CsYSe2 in R3m
functional: DFT-LDA
remark: doubtful: it includes the strain energy of another functional's geometry
formation energy: -1.8 eV/atom

ordered GaTe0.5S0.5 in R3m
functional: r2SCAN meta-GGA
mean density of states in a window of roughly ±0.2 eV centred on EF: 0.221 states/eV per atom
average vF: 7.216 10⁵ m/s

LuScTe2BrCl in Pmm2, +3% biaxial strain in the (001) plane, other dimensions held
functional: HISS
calculated energy gap: 1.9 eV

Pd2InCu3 in P4/mmm, on the lattice of Pd2AgCu3
functional: DFT (PBEsol)
calculated energy gap: 0.0 eV

YZn2Si2 in C2/m
functional: DFT (PBEsol)
isotropic aggregate VP: 4.618 km/s
aggregate shear-wave velocity VS: 1.631 km/s
ΘD (elastic): 215.0 K

CsRbHOCl in P1
functional: GAM
remark: without LO-TO splitting
top zone-centre optical mode: 3866 cm⁻¹

Ag2CuIn in I4/mmm
functional: HSE06 hybrid DFT
calculated energy gap: 0.0 eV

ordered CuTi2Sb0.5P2.5 in Fmm2
functional: HSE06 hybrid DFT
formation energy: -0.6 eV/atom

CoPd3 in P4/mmm, +2% isotropic strain within the (001) plane
functional: r2SCAN meta-GGA
atomic volume: 14 Å³ per atom

Ca3Ag2Al in P4/mmm
functional: HSE06 hybrid DFT
remark: without LO-TO splitting
top zone-centre optical mode: 212 cm⁻¹

ordered GaP0.25As0.5Sb0.25 in I-4
functional: r2SCANh
calculated energy gap: 1.3 eV

Ta5NbAs2P4 in P1
functional: r2SCAN meta-GGA
average distance from Ta to its 6 nearest neighbors: 2.561 Å

ordered Hf0.25Zr0.5Ti0.25O2 in Cmm2
functional: HSE06 hybrid DFT
calculated direct band gap: 4.368 eV

ordered SrInP0.5As0.5 in P-6m2
functional: HSE06 hybrid DFT
calculated energy gap: 0.0 eV

Fe2Co3Sn in P-3m1
functional: HSE06 hybrid DFT
magnetic moment per atom: 1.8 Bohr magnetons per atom

ordered LaP0.25As0.25Sb0.5 in P2/m, uniaxial [001] strain of +1%
functional: HSE06 hybrid DFT
mean density of states in a window of roughly ±0.2 eV centred on EF: 0.059 states/eV per atom
strain energy: 0.803 meV/atom
uniaxial stress (tension positive): 0.839 GPa